DFT results

Crystal  Symmetry  Functional  Result
Au9CoAg2  No. 12  HSE06 hybrid DFT  magnetization M 0.17 Bohr magnetons per atom
Ta2HfS2Se4  No. 156  r2SCAN+D3(BJ)  mean atomic volume 22.7 Å³/atom